Calculated properties

Calculations on the reaction O-H* + O-Mg(EtCp)* → (O)2Mg* + EtCpH (later ligand exchange; following O-H* + Mg(EtCp)2 → O-Mg(EtCp)* + EtCpH; the grafted Mg is bonded to one O and one OH of the surface) on OH-covered a-SiO₂ with 4.1 OH sites per nm² (cell area 1.45 nm²) with r2SCAN+rVV10 (remark: one patch of a glass that a learned potential made) yield a slab HOMO energy vs. vacuum after reaction (any gas-phase product removed) of -7.53 eV, a lowest unoccupied eigenvalue of the final-state slab (E_vac = 0, any gas-phase product removed) of -2.81 eV and a Δμ_z per cell (z outward, surface after the step minus surface before, any gaseous product removed) of 0.40 e Å.
Calculations on the etch step (*Si)3Si• + IF5(g) → (*Si)3SiF + IF4(g) (the dangling bond taking F from IF5) on Si(111) with a single hydrogen atom chemisorbed on each first-layer silicon atom (cell area 1.15 nm²) with r2SCAN+rVV10 (remark: its k-points omit Γ, so the gap may be too wide) yield a highest occupied orbital energy of the initial slab on the absolute vacuum scale of -5.06 eV, an E_LUMO (slab, before reaction, vs. vacuum) of -3.96 eV and a highest occupied energy level of the slab relative to vacuum after the reaction step and removal of any gaseous product of -5.25 eV.